r2SCAN+rVV10 gives CHf₃Pb in Cmcm a DOS within ~0.2 eV of E_F of 0.413 states/eV per atom.
MACE-MPA-0 (machine-learned potential) gives AlLa₂LuS₆ in R3 a V/N of 23.4 Å³/atom.
PET-MAD-S 1.6 (machine-learned potential) predicts that AuLiP₂ in C2/m has a V/N of 19.0 Å³/atom.
OFR2 gives Ni₇Ru in Fm3̄m a net spin moment of 0.63 μB/atom.
DFT-r2SCAN gives BaFeAsO6 in P312 (remark: not the ground state) a formation energy per atom of -1.84 eV/atom.
DFT-PBEsol predicts that Ca₂HfP₃SbZr in Pm (remark: without LO-TO splitting) has a highest phonon wavenumber at q = 0 (without LO–TO splitting) of 319 1/cm.
WC predicts that AuCNb₂ in R3̄m (remark: doubtful: it includes the strain energy of another functional's geometry) has a formation energy per atom of -0.49 eV/atom.
DFT-PBEsol predicts that TaRu3Ge2 in P4/mmm (+1.6% uniaxial strain along [001], other dimensions held) (remark: without LO-TO splitting) has a highest phonon wavenumber at q = 0 (without LO–TO splitting) of 248 1/cm.